First-principles data

crystal; space group; system; method; average DOS within approximately ±0.2 eV of the Fermi level [states/eV per atom]
orthorhombic YSc2Cu(110) slab; Cmcm, orthorhombic; 8.5 Å film; mBEEF; 1.322
rhombohedral Ir2CoAl4; R-3m, rhombohedral; -; DFT-HSE06; 0.422
Ta4WRu; P4/mmm; (110) surface, 6.8 Å film; DFT-PBEsol; 1.091
rhombohedral SrCaNiZn(11-20) slab; R3m, rhombohedral; 4.2 Å film; DFT-HSE06; 0.367